Calculations on O-site C with added H close to the a-Al$_2$O$_3$/a-InGa$_3$Zn$_2$O$_8$ interface (d$_{int}$ = 1.0 Å (in a-InGa$_3$Zn$_2$O$_8$, from interface #1)) with TASK (remark: one site in one model; one charge is only metastable; the passivant doesn't stay bonded at the defect; includes a wider rearrangement of the stack; an unsure charge correction; its depth differs with its charge; the same calculation in HSE06 missed its lab check) yield an E$_t$ − E$_v$ (+7/+6), a-InGa$_3$Zn$_2$O$_8$ of 4.10 eV.

With HSE06, we obtain for In on Hf's site near the interface of amorphous HfO2 on amorphous InGa3Zn2O8 (0.6 Å into the amorphous HfO2 from interface 2, at a site bonded to 6 O) (remark: one site in one model; includes a wider rearrangement of the stack; involves a charge at which the stack's own anions bond to each other; not converged with the cell's size; this method missed its lab check) an E$_t$ − E$_v$ (+1/-1), a-InGa$_3$Zn$_2$O$_8$ of 1.61 eV, a separation between the amorphous InGa$_3$Zn$_2$O$_8$ conduction-band edge and the +1/-1 trap level, E$_C$ − E$_t$ of 1.25 eV, an E$_t$ − E$_v$ (+1/-1), a-HfO$_2$ of 1.54 eV and a separation between the amorphous HfO$_2$ conduction-band edge and the +1/-1 trap level, E$_C$ − E$_t$ of 4.02 eV.